DFT results

With LAK on r2SCAN geometries, we obtain for an O atom (bonded to 2 In and 1 Ga; 3.21 Å from the defect) at interstitial H (charge +1; as a hydroxyl; nearest metals In at 2.7 Å, In at 2.8 Å, Zn at 2.9 Å, In at 3.2 Å and In at 3.6 Å) in amorphous InGaZnO$_{4}$ with a low mass density of 4.75 g cm⁻³ (remark: such values missed their lab check; a learned potential made the glass; includes a lasting rearrangement of the glass) a ¹⁷O C_Q of 3.66 MHz. With LAK on r2SCAN geometries, we obtain for an O atom (bonded to 3 In and 1 Ga; 2.51 Å from the defect) at an O vacancy (charge 0; the missing O was bonded to 3 In; nearest metals In at 1.7 Å, In at 1.9 Å, In at 2.6 Å, Ga at 3.4 Å and Ga at 3.5 Å) in amorphous oxide of In and Ga in the atomic ratio 1:1 (remark: such values missed their lab check; a learned potential made the glass) a ¹⁷O C_Q of -2.17 MHz. Calculations on an O atom (bonded to 1 In, 1 Ga and 2 Zn; to 1 In, 1 Ga and 1 Zn without the defect; 2.87 Å from the defect) at an O vacancy holding two H (charge 0; as two H on metals; the missing O was bonded to 2 In, 1 Ga and 1 Zn; nearest metals In at 1.6 Å, Ga at 1.8 Å, Zn at 2.7 Å, In at 3.3 Å and Ga at 3.8 Å) in amorphous In-Ga-Zn-O (In:Ga:Zn = 1:3:2) with DFT-r2SCAN (remark: such values missed their lab check; a learned potential made the glass; the structure isn't a minimum in HSE06; includes a lasting rearrangement of the glass) yield a ¹⁷O C_Q of 3.65 MHz and an asymmetry parameter of the nuclear quadrupole interaction of 0.84. Calculations on an O atom (bonded to 2 In and 2 Zn; to 2 In and 1 Zn without the defect; 3.46 Å from the defect) at an O vacancy holding one H (charge -1; as H on metal; the missing O was bonded to 1 In, 1 Ga and 2 Zn; nearest metals Zn at 1.6 Å, In at 1.6 Å, Zn at 2.1 Å, Zn at 2.4 Å and Ga at 2.9 Å) in amorphous In-Ga-Zn-O (In:Ga:Zn = 1:1:4) with LAK on r2SCAN geometries (remark: such values missed their lab check; a learned potential made the glass; it may ionize in a larger cell; metals trap two of the electrons, and in HSE06 such forms are almost never as stable as charge +1; the sign means little, as η is near 1) yield a ¹⁷O C_Q of 1.34 MHz.